DD-r²SCAN run on MgO (magnesium oxide) (No. 225), complex of gallium substituting for magnesium and titanium substituting for magnesium, in its lowest form at each charge (remark: the pair may not be bound; not checked against measurements) finished: relaxation volume for q = +2, E_F at the VBM = 3.0 Å^3, ΔV_rel (q = +2, E_F = E_C) = 23.8 Å^3
r²SCAN+rVV10 on rev-vdW-DF2 geometries run on clean Mo(110) single-crystal surface, ordered monolayer of the alcohol C8H18O (R-OH → RO* + ½ H2, R = octyl), 4.09 molecules per nm², 2 per cell (remark: not checked against measurements) finished: reaction energy per molecule relative to the uncoated surface and gas-phase molecules (negative = favorable) = -2.39 eV, substrate workfunction (WF) before SAM deposition = 4.77 eV
optB88-vdW//rev-vdW-DF2 run on SiCl₄* ⟶ SiCl₃* + Cl* on a 3.4 nm⁻² EtCp-precovered, Si-terminated CoSi₂(111) surface, 1.49 nm² cell (remark: the same calculation in rev-vdW-DF2 missed its lab check on clean surfaces' barriers; the layer has a lower arrangement that the search missed; the barrier may be too low, as DFT didn't follow the whole path) finished: barrier height from the adsorbed reactant to the transition state = 1.58 eV, saddle-point energy with respect to the gaseous reactant = 1.03 eV
r²SCAN + T-matrix and Boltzmann transport run on wurtzite gallium nitride (No. 186), palladium substituting for gallium, neutral, 3 unpaired electrons, 1e20 defects/cm³ (remark: this method missed its lab check; leaves out scattering by the defect's spin or reorientation) finished: average defect scattering rate of 1 THz phonons from mass contrast alone = 0.013 ns⁻¹, average defect scattering rate of 1.5 THz phonons from mass contrast alone = 0.073 ns⁻¹, average defect scattering rate of 2 THz phonons from mass contrast alone = 0.27 ns⁻¹, average defect scattering rate of 3 THz phonons from mass contrast alone = 2.3 ns⁻¹, average defect scattering rate of 4 THz phonons from mass contrast alone = 19 ns⁻¹, average defect scattering rate of 6 THz phonons from mass contrast alone = 16 ns⁻¹
DD-r²SCAN + one-dimensional multiphonon theory with HSE06 coupling run on hexagonal lanthana (No. 164), carbon substituting for lanthanum, net spin 3 μB at charge +4 and 2 μB at charge +3, in a metastable form at charge +3 (remark: it has rearranged away from the named sites; the same atoms are lower as another defect; the spin is unsure; the host also self-traps holes; from an extrapolated curve; the repulsion is overstated; such values missed their lab check badly, and real capture can be far faster) finished: direct nonradiative multiphonon hole capture cross section at T = 300 K, initial charge state +3 = 6.8e-20 cm²
B3LYP-D4/C-PCM run on TS4 for the aqueous cleavage of the Si-N bond in the SiF₃-NHSi(CH₃)₃ cluster model of SiCN by HF₂⁻, 3 further explicit waters, etchant at 1 mol/L, associative path; at this point: Si-N breaks and H transfer finished: interatomic distance r(Si-N) for the bond to the departing group = 3.267 Å, modulus of the imaginary frequency ω_i = 50 1/cm
r²SCAN run on Zn at the Σ27 (115)[1-10] symmetric tilt grain boundary in fcc Cu, one solute atom per 1.00 nm² (remark: only its sign was checked against measurements) finished: Rice-Wang change in cleavage work per impurity atom (negative when embrittling), impurity at its minimum-energy site on either cleaved surface = -0.23 eV, change in work of separation per unit area (solute at its most stable site on either fracture surface) = -0.04 J/m²
HSE06 ΔSCF on r²SCAN+rVV10 geometries run on bare Si(111) reconstructed 2×2 with adatoms and rest atoms, O atom (bonded to H and C, and to Si of the surface) of intact adsorbed MeOH, coverage 0.65 per nm² (remark: the real surface's full reconstruction is left out; less sure, as electrons probably drifted into a level that the hole pulls down) finished: O 1s BE (vs. E_vac of the adsorbate-free surface, one-point calibration to experiment) = 539.90 eV
DD-PBE0 on HSE06 geometries run on alpha-quartz silica, complex of gallium substituting for silicon and tin substituting for silicon, charge 0, spin 1/2, about C1 symmetry, nucleus: Si with 4 O at 1.60 to 1.62 Å, 4.68 Å from the atom with the most spin (remark: the isotropic part lacks core polarization) finished: ²⁹Si a_iso = 0.61 MHz, silicon-29 dipolar hyperfine coupling constant (A∥ − A_iso)/2 = -0.12 MHz
r²SCAN+rVV10//rev-vdW-DF2 run on cyclo[C(O)CCHCH₂CHCCH₂CH₂](ads) → CCHCH₂CHCCH₂CH₂CO(ads) on Pt(111) (remark: the same calculation in rev-vdW-DF2 missed its lab check) finished: barrier height from the adsorbed reactant to the transition state = 0.92 eV
DD-PBE0 on HSE06 geometries run on beta-silicon nitride (No. 176), palladium substituting for silicon, charge -2, spin 1, about Cs symmetry, nucleus: Si with 4 N at 1.64 to 1.77 Å, 2.95 Å from the atom with the most spin, mean of 2 alike finished: spin-up minus spin-down electron count in the atom's Voronoi cell = 0.013 electrons
ωB97X-D3(BJ) run on gaseous InCl2(iPr-amd)⁺, doublet, cation of: dichloro(N,N'-diisopropylacetamidinato)indium finished: In Hirshfeld charge = 0.63 e, Hirshfeld atomic charge of each Cl = -0.20 e, q_Hirshfeld(N,N'-diisopropylacetamidinato) = 0.76 e, Hirshfeld atomic spin population of indium = 0.01, Hirshfeld spin population on each Cl atom = 0.00, Hirshfeld spin population on the N,N'-diisopropylacetamidinato ligand = 0.99
r²SCAN+rVV10 run on free-standing (011) slab of polar orthorhombic (Pca21) ZrO₂ with 8 cation layers, polar axis c, with 1 × (O replaced by NH) on each face per 38 Å² cell (remark: not checked against measurements; it may have no barrier to the lower form; only metastable) finished: cation layer 1 effective coordination number (layers numbered from the +P face) = 5.3, cation layer 2 effective coordination number (layers numbered from the +P face) = 6.5, cation layer 3 effective coordination number (layers numbered from the +P face) = 6.3, cation layer 4 effective coordination number (layers numbered from the +P face) = 6.2, cation layer 5 effective coordination number (layers numbered from the +P face) = 6.6, cation layer 6 effective coordination number (layers numbered from the +P face) = 6.8
r²SCAN+rVV10 run on wurtzite Al0.67Sc0.33N with Mg on 2.08% of the cation sites and Si on 2.08% of the cation sites, stress-free, one quasi-random Al30Sc16SiMgN48 cell, uniform polarization reversal through the layered hexagonal structure (remark: this method missed its lab check; real films switch at far lower fields) finished: theoretical intrinsic coercivity from the steepest slope of the polarization-reversal path, forward = 12.4 MV/cm, intrinsic coercive field from the maximum slope of the switching path, backward = 12.0 MV/cm
r²SCAN run on amorphous In-Ga-Zn-O (In:Ga:Zn = 3:2:1), Ga atom (bonded to 5 O; 2.49 Å from the defect) at interstitial H (charge -1; as a hydroxyl; nearest metals Ga at 2.5 Å, In at 2.7 Å, In at 2.9 Å, In at 2.9 Å and In at 3.0 Å) (remark: such values missed their lab check; a learned potential made the glass; it may ionize in a larger cell; metals trap two of the electrons, and in HSE06 such forms are almost never as stable as charge +1; includes a lasting rearrangement of the glass) finished: ⁷¹Ga NMR quadrupolar coupling parameter C_Q = -12.9 MHz, electric field gradient asymmetry parameter = 0.27
RPBE at r²SCAN's lattice run on alpha-quartz germania (No. 152), complex of a vacant oxygen site and hydrogen in an interstitial position, charge +1, C1 symmetry, local vibrational mode: the 2nd highest of 4, a bend or wag of H across its bond to O finished: harmonic frequency = 1230 1/cm
HSE06 run on HfSiO4 (I41/amd), B on Si's site next to P on Si's site, charge +1, spin 1/2, about Cs symmetry, nucleus: Si with 4 O at 1.62 to 1.63 Å, 3.22 Å from the atom with the most spin finished: spin-up minus spin-down electron count in the atom's Voronoi cell = 0.000 electrons
r²SCAN+rVV10 run on Ge(100)-(2×1), with one H on each dimer atom, reaction Ge-H* + InMe3 → Ge-Me* + InHMe2 (ligand's swap with surface hydrogen), 1.28 nm² cell finished: d_Ge-C (new bond, final state) = 1.98 Å
r²SCAN-D4//ωB97X-D3(BJ) run on the gas-phase ion-pair formation e⁻ + CoCp(py) → Co(py)⁺ + Cp⁻ + e⁻, py: pyridine (remark: not checked against measurements) finished: 0 K thermochemical limit for the reaction = 7.82 eV
RPBE on r²SCAN+rVV10 geometries run on Ga single atom on defective free-standing 1H-MoTe₂ monolayer with one missing Mo atom (remark: not checked against measurements; a trap on the path costs more to leave; the highest hop lies on one face, not in the crossing; assumes that the spin changes freely; leaving the opening costs more) finished: through-sheet diffusion barrier from where the atom lands = 0.26 eV
r²SCAN run on TaAl3 (I4/mmm), D022 structure, in hydrostatic tension finished: triaxial stiffness 3B (3 times the bulk modulus of elasticity) = 430 GPa
binary-encounter-Bethe (BEB) theory on Hartree-Fock orbitals with an ωB97M-V threshold run on gaseous MoO, name: molybdenum monoxide (remark: not checked against measurements) finished: Maxwellian electron-impact ionization rate coefficient at T_e = 2 eV = 6.7e-16 m³/s, Maxwellian electron-impact ionization rate coefficient at T_e = 3 eV = 3.5e-15 m³/s, Maxwellian electron-impact ionization rate coefficient at T_e = 5 eV = 1.6e-14 m³/s
ωB97X-D3(BJ) run on transition state of the gas-phase ligand exchange SiH(CH3)3 + SiH3N(CH3)2 → SiH(CH3)2(N(CH3)2) + SiH3CH3, singlet path finished: distance between the Si and C atoms of the bond being broken = 2.31 Å, Mayer bond order (MBO) of the Si–C bond being broken = 0.47, distance between the Si and N atoms of the bond being broken = 1.85 Å, Mayer bond order (MBO) of the Si–N bond being broken = 0.73, interatomic distance R(Si-N) of the incipient bond = 1.89 Å, Mayer bond order of the incipient Si···N bond = 0.70
PW6B95-D3(BJ)//ωB97X-D3(BJ) run on the product complex of the gas-phase abstraction MoH2(EtCp)2 + H → MoH(EtCp)2 + H2, doublet (remark: not checked against measurements) finished: H(298 K) − ΣH(free reactants, 298 K) = -155.1 kJ/mol
B2GP-PLYP-D3(BJ)//ωB97X-D3(BJ) run on the gas-phase dissociative ionization e⁻ + FeCpEt(CO)2 → FeEt(CO)2⁺ + Cp + 2 e⁻ (remark: not checked against measurements; spin-contaminated) finished: 0 K thermochemical limit for the reaction = 11.18 eV
TASK run on interstitial Ag near the a-Al₂O₃/a-InGa₃Zn₂O₈ interface, 1.5 Å into the amorphous InGa3Zn2O8 from interface 2, bonded to 4 O at charge +3, bonded to 3 O + 1 Zn at charge +1 (remark: one site in one model; the glass itself may hold the carrier; includes a wider rearrangement of the stack; the defect moves or rebonds away from this site; not converged with the cell's size) finished: (+3/+2) charge transition level above the VBM of amorphous InGa₃Zn₂O₈ = 0.00 eV
r²SCAN+rVV10 run on ferroelectric o-phase (Pca21) Hf₀.₅Zr₀.₅O₂ (001) layer between two grounded W (110) contacts, 8 cation planes thick, ordered alloy, bcc W strained to fit the film, single domain, polarization counted from cubic fluorite, with Si in place of all the outermost cations at its top interface, polarized toward the top interface (remark: not checked against measurements) finished: out-of-plane electric field in the film (negative when opposite to the polarization) = -0.8 MV/cm
transition-state theory on r²SCAN+rVV10 with PBEsol's prefactor run on isolated Pd adatom at the A-type step (square microfacet) of Ru(0001) (remark: this method missed its lab check on barriers; the program warned about an electronic state; the slab's magnetism may be an artefact; the prefactor is assumed, and may be tenfold off) finished: single-path rate of adatom descent at the step via atomic exchange at 25 °C = 0.00038 s⁻¹, single-path rate of adatom descent at the step via atomic exchange at 100 °C = 0.55 s⁻¹, single-path rate of adatom descent at the step via atomic exchange at 250 °C = 2200 s⁻¹, single-path rate of adatom descent at the step via atomic exchange at 400 °C = 220000 s⁻¹
HSE06 run on interstitial O near the interface of Al2O3 on Al0.25Ga0.75N(0001), 0.5 Å into the Al0.25Ga0.75N from interface 1, the Ga face, (0001), of Al0.25Ga0.75N against Al2O3, bonded to 1 Al + 3 Ga at charge +2, bonded to 1 Al + 2 Ga at charge -2 (remark: one site in one model; includes a wider rearrangement of the stack; the defect moves or rebonds away from this site; this method missed its lab check) finished: E_t − E_v (+2/+1), Al₀.₂₅Ga₀.₇₅N = 0.89 eV, energy from the +2/+1 defect transition level up to the Al₀.₂₅Ga₀.₇₅N CBM = 2.82 eV, (+2/+1) charge transition level above the VBM of amorphous Al₂O₃ = 1.12 eV, (+2/+1) charge transition level below the CBM of amorphous Al₂O₃ = 4.32 eV, E_t − E_v (+1/0), Al₀.₂₅Ga₀.₇₅N = 1.30 eV, energy from the +1/0 defect transition level up to the Al₀.₂₅Ga₀.₇₅N CBM = 2.41 eV
ωB97M-V/SMD//B3LYP-D4 with no outer waters and a literature proton hydration energy run on [WOCl₂(OH)(H₂O)₂]/[WCl₂(OH)₃(H₂O)]⁻ half-cell couple (aq) (remark: this method missed its lab check; the method's mean absolute error on like measurements is 0.49 V) finished: E°_red (vs. SHE) = -0.49 V
PBEsol on HSE06 geometries run on HfZrO₄ (HZO) (No. 7), complex of fluorine substituting for oxygen and yttrium substituting for zirconium, polar orthorhombic phase, Hf and Zr in alternate (001) planes, charge -1, spin 1/2, on the O site with 1 Hf and 2 Zr at a mean 2.11 Å, about C1 symmetry, nucleus: Y with 7 O at 2.14 to 3.05 Å and 1 F at 2.34 Å, part of the defect, 4.01 Å from the atom with the most spin (remark: this charge is never the stable one) finished: spin-up minus spin-down electron count in the atom's Voronoi cell = 0.001 electrons
rev-vdW-DF2 run on Rh(hfac)(CO)₂ adsorbed on Rh(100), hfac: hexafluoroacetylacetonate finished: shortest Rh-Rh bond length at the adsorbate/surface interface = 2.69 Å, d_min(C–Rh), adsorbate C to surface Rh = 1.95 Å, d_min(O–Rh), adsorbate O to surface Rh = 2.07 Å, rhodium–carbon bond length in the adsorbate = 2.03 Å, maximum C–O bond distance in the adsorbate = 1.36 Å, maximum Rh–O bond distance in the adsorbate = 2.23 Å